Calculated properties

r2SCAN+rVV10 run on K2Hg2HfI6 [C2/m] finished: average Bader volume per K atom = 23.6 Å3, average Bader volume per Hg atom = 43.6 Å3, average Bader volume per Hf atom = 14.2 Å3, average Bader volume per I atom = 50.1 Å3